Simulation summary

With DFT-PBEsol, we obtain for rhombohedral InYAgNaI6 (R3) a volume of 37.9 Å^3/atom.